Computed values

We ran HSEsol on a zirconium–magnesium defect pair (Zr<sub>Al</sub>–Mg<sub>Al</sub>) in AlN (lowest-energy structure taken separately for each charge) (remark: not checked against measurements) and found that its V<sub>rel</sub> (q = 0) is 12.1 Å^3, its strain derivative of the formation energy in charge state 0 under tensile biaxial strain in the (001) plane is -349 meV/%, its strain sensitivity of the defect formation energy under [100] uniaxial tensile stress, signed minimum over orientations (q = 0) is -132 meV/% and its strain derivative of the defect formation energy for uniaxial stress along [100] (tensile strain positive), charge state 0, maximum over defect orientations is -118 meV/%. When a zinc–nitrogen defect pair (Zn<sub>Al</sub>–N<sub>O</sub>) in alpha-Al<sub>2</sub>O<sub>3</sub> [R-3c, #167] (lowest-energy structure taken separately for each charge) is calculated with r2SCAN (remark: not checked against measurements), the relaxation volume of the defect with charge -1, electron chemical potential at the VBM is 7.4 Å^3 and the relaxation volume ΔV<sub>rel</sub> of the -1 charge state, Fermi energy at the conduction band edge is -0.5 Å^3.